Computed values

Q: What does TM give for Na2MnTeO6 (R3) (no spin) (remark: doubtful: it includes the strain energy of another functional's geometry)?
A: The total energy relative to the ferromagnetically initialized calculation is 1843 meV per Mn atom.

Task: estimate the HSE result for MnPd2Al4 (R-3m) (spins alternating (10-11) planes) (remark: doubtful: it includes the strain energy of another functional's geometry).
Answer: total energy relative to the ferromagnetically initialized calculation 97.85 meV per Mn atom

Q: What does r²SCAN give for tetragonal MnLa2BaS5 (I4/mcm) (no spin)?
A: The total energy relative to the ferromagnetically initialized calculation is 2642 meV per Mn atom.

Q: What does TM give for tetragonal MnGe2 (P4/mmm) (spins alternating (110) planes) (remark: doubtful: it includes the strain energy of another functional's geometry)?
A: The total energy relative to the ferromagnetically initialized calculation is 100.0 meV per Mn atom.

Q: What does r²SCAN give for tetragonal Zn2MnBa2As2O2 (I4/mmm) (spins alternating (110) planes) (remark: doubtful: it includes the strain energy of another functional's geometry)?
A: The total energy relative to the ferromagnetically initialized calculation is 8.17 meV per Mn atom.

Q: What does GGA-PBEsol give for tetragonal Pd5MnCd4 (P4/mmm) (spins alternating (100) planes) (remark: doubtful)?
A: The total energy relative to the ferromagnetically initialized calculation is -21.95 meV per Mn atom.

Q: What does AM05 give for Hf2MnPt9 (P4/mmm) (no spin) (remark: doubtful: it includes the strain energy of another functional's geometry)?
A: The total energy relative to the ferromagnetically initialized calculation is 1947 meV per Mn atom.

Q: What does optB88-vdW give for Sc4Mn4PbSi3 (I4mm) (spins alternating (110) planes) (remark: doubtful: it includes the strain energy of another functional's geometry)?
A: The total energy relative to the ferromagnetically initialized calculation is 13.20 meV per Mn atom.

Q: What does r²SCAN give for monoclinic MnMg2IBr5 (Cm) (spins alternating (010) planes) (remark: doubtful: it includes the strain energy of another functional's geometry)?
A: The total energy relative to the ferromagnetically initialized calculation is -1.08 meV per Mn atom.

Task: estimate the BLYP result for orthorhombic MnCa2Se3 (Cmcm) (spins alternating (001) planes) (remark: doubtful: it includes the strain energy of another functional's geometry).
Answer: total energy relative to the ferromagnetically initialized calculation -28.69 meV per Mn atom

Q: What does rev-vdW-DF2 give for La2Mn3ZnSi4 (P-4m2) (no spin) (remark: doubtful: it includes the strain energy of another functional's geometry)?
A: The total energy relative to the ferromagnetically initialized calculation is 236.7 meV per Mn atom.

Task: estimate the SCAN+rVV10 result for orthorhombic MnCdSSe (Pmm2) (spins alternating (110) planes) (remark: doubtful: it includes the strain energy of another functional's geometry).
Answer: total energy relative to the ferromagnetically initialized calculation -102.3 meV per Mn atom

Task: estimate the r2SCAN+rVV10 result for cubic NbMnBa2O6 (Fm-3m) (spins alternating (001) planes) (remark: doubtful: it includes the strain energy of another functional's geometry).
Answer: total energy relative to the ferromagnetically initialized calculation -70.67 meV per Mn atom

Task: estimate the vdW-DF result for orthorhombic GaMnZr2Hf3Sb2 (Amm2) (no spin) (remark: doubtful: it includes the strain energy of another functional's geometry).
Answer: total energy relative to the ferromagnetically initialized calculation 1144 meV per Mn atom

Task: estimate the RPA@PBEsol result for tetragonal Mn2LaGeSi (I4mm) (no spin) (remark: doubtful: it includes the strain energy of another functional's geometry).
Answer: total energy relative to the ferromagnetically initialized calculation 267.0 meV per Mn atom

Task: estimate the optPBE-vdW result for hexagonal MnHf6AsP (P-6) (spins alternating (10-11) planes) (remark: doubtful: it includes the strain energy of another functional's geometry).
Answer: total energy relative to the ferromagnetically initialized calculation 22.22 meV per Mn atom

Q: What does BEEF-vdW give for trigonal BiMnKCl6 (P312) (spins alternating (0001) planes) (remark: doubtful: it includes the strain energy of another functional's geometry)?
A: The total energy relative to the ferromagnetically initialized calculation is -1.05 meV per Mn atom.

Q: What does WC give for tetragonal SnGaMn (I4/mmm) (no spin) (remark: doubtful: it includes the strain energy of another functional's geometry)?
A: The total energy relative to the ferromagnetically initialized calculation is 240.5 meV per Mn atom.

Task: estimate the rMS-RPBEl result for hexagonal ZnMn3C2 (P63/mmc) (no spin) (remark: doubtful: it includes the strain energy of another functional's geometry).
Answer: total energy relative to the ferromagnetically initialized calculation 479.4 meV per Mn atom

Task: estimate the r²SCAN result for Y3MnAl3SiGe (P-6) (spins alternating (10-10) planes) (remark: doubtful: it includes the strain energy of another functional's geometry).
Answer: total energy relative to the ferromagnetically initialized calculation 7.45 meV per Mn atom

Q: What does r²SCAN give for monoclinic MnNb2Se4 (C2/m) (spins alternating (110) planes) (remark: doubtful: it includes the strain energy of another functional's geometry)?
A: The total energy relative to the ferromagnetically initialized calculation is 18.65 meV per Mn atom.

Q: What does r²SCAN give for cubic Mn3Si (Pm-3n) (no spin) (remark: doubtful: it includes the strain energy of another functional's geometry)?
A: The total energy relative to the ferromagnetically initialized calculation is 114.2 meV per Mn atom.

Q: What does r²SCAN give for cubic MnF3 (Pm-3m) (spins alternating (001) planes) (remark: doubtful: it includes the strain energy of another functional's geometry)?
A: The total energy relative to the ferromagnetically initialized calculation is 121.3 meV per Mn atom.

Q: What does N12 give for monoclinic MnGaLi2Se4 (P2/m) (spins alternating (010) planes) (remark: doubtful: it includes the strain energy of another functional's geometry)?
A: The total energy relative to the ferromagnetically initialized calculation is 70.74 meV per Mn atom.

Q: What does HSE give for Sr2MnGe2OS6 (P-421m) (spins alternating (100) planes) (remark: doubtful: it includes the strain energy of another functional's geometry)?
A: The total energy relative to the ferromagnetically initialized calculation is -5.79 meV per Mn atom.

Q: What does vdW-DF give for trigonal MnTa2S2Se4 (P3m1) (no spin) (remark: doubtful: it includes the strain energy of another functional's geometry)?
A: The total energy relative to the ferromagnetically initialized calculation is 502.4 meV per Mn atom.

Task: estimate the r²SCAN result for TaNbMn (Imma) (spins alternating (100) planes) (remark: doubtful: it includes the strain energy of another functional's geometry).
Answer: total energy relative to the ferromagnetically initialized calculation 110.3 meV per Mn atom

Q: What does r²SCAN give for clinopyroxene MnGeO3 (no spin)?
A: The total energy relative to the ferromagnetically initialized calculation is 3085 meV per Mn atom.

Task: estimate the AM05 result for monoclinic perovskite MnBiO3 (C2/c) (spins alternating (100) planes) (remark: doubtful: it includes the strain energy of another functional's geometry).
Answer: total energy relative to the ferromagnetically initialized calculation 125.6 meV per Mn atom

Task: estimate the r2SCAN+rVV10 result for orthorhombic ordered MnGa0.25Al0.75 (Pmmm) (no spin) (remark: doubtful: it includes the strain energy of another functional's geometry).
Answer: total energy relative to the ferromagnetically initialized calculation 957.1 meV per Mn atom

Q: What does r²SCAN give for tetragonal Ag3MnSe4 (I-42m) (spins alternating (101) planes) (remark: doubtful: it includes the strain energy of another functional's geometry)?
A: The total energy relative to the ferromagnetically initialized calculation is 89.71 meV per Mn atom.

Q: What does r²SCAN give for monoclinic Ag2Mn2AsS6 (C2/m) (spins alternating (100) planes) (remark: doubtful: it includes the strain energy of another functional's geometry)?
A: The total energy relative to the ferromagnetically initialized calculation is -46.63 meV per Mn atom.